Calculated properties

K2NiVS4 (space group Fddd)
functional: HSE06
calculated minimum direct band gap: 2.03 eV

ClF2Rb (space group P63/mmc)
functional: HSE06
calculated minimum direct band gap: 5.31 eV
calculated band gap in the presence of spin-orbit coupling: 5.27 eV

BrCuHgSe (space group Pmma)
functional: HSE06
calculated minimum direct band gap: 1.82 eV
calculated band gap in the presence of spin-orbit coupling: 1.83 eV
calculated smallest same-k valence-to-conduction gap with SOC: 1.83 eV

MgPSr3 (space group Pm-3m)
functional: r²SCAN+rVV10
calculated minimum direct band gap: 0.56 eV

Ba2CoO6Ru (space group I4/mmm)
functional: HSE06
calculated minimum direct band gap: 1.69 eV

FrRa2Ni2F9 (space group R3m)
functional: HSE06
calculated minimum direct band gap: 6.35 eV
calculated band gap in the presence of spin-orbit coupling: 6.07 eV

Cr2GeS6Tl2 (space group C2/m)
functional: r2SCAN
calculated minimum direct band gap: 1.08 eV
calculated band gap in the presence of spin-orbit coupling: 0.95 eV

Ca2RhVO6 (space group P21/c)
functional: HSE06
calculated minimum direct band gap: 1.72 eV
calculated band gap in the presence of spin-orbit coupling: 1.68 eV

FeBO3 (space group Pnma)
functional: HSE06
calculated minimum direct band gap: 3.56 eV

C10H21Br2N3 (space group P21)
functional: HSE06
calculated minimum direct band gap: 5.22 eV
calculated band gap in the presence of spin-orbit coupling: 5.12 eV

Ca2MoNbO6 (space group C2/m)
functional: GW (G0W0 from r²SCAN)
calculated minimum direct band gap: 1.79 eV
calculated band gap in the presence of spin-orbit coupling: 1.55 eV
Z factor at the valence band edge: 0.70
Z(CBM): 0.74

BaP3Pt2 (space group P21/c)
functional: GW (G0W0 from HSE06)
calculated minimum direct band gap: 0.95 eV
Z factor at the valence band edge: 0.76
Z(CBM): 0.78
calculated band gap in the presence of spin-orbit coupling: 0.53 eV
calculated smallest same-k valence-to-conduction gap with SOC: 0.95 eV

InO8RbS2 (space group C2/m)
functional: HSE06
calculated minimum direct band gap: 6.14 eV
calculated band gap in the presence of spin-orbit coupling: 6.02 eV

Cl2Cu3O2 (space group P-1)
functional: HSE06
calculated minimum direct band gap: 2.88 eV

AgBr5CsLa (space group C2/c)
functional: r²SCAN+rVV10
calculated minimum direct band gap: 3.53 eV

At6Fr2GdK (space group Fm-3m)
functional: HSE06
calculated minimum direct band gap: 3.54 eV
calculated band gap in the presence of spin-orbit coupling: 2.85 eV